First-principles data

According to r²SCAN+rVV10, a surface Si atom (bonded to 3 Si, and to C of the adsorbate; 0.1 Å above the adsorbate-free surface's top heavy atom) beside reacted C2H4 (turned into C2H5 (with H from the slab, on Si)) on Si(111) slab with every first-layer Si singly terminated by H (0.87 nm⁻² coverage) (remark: other products may be lower) has a d_min(Si–Si) of 2.35 angstrom, a d_max(Si–Si) of 2.36 angstrom and a d(Si–C_ads) of 1.90 angstrom.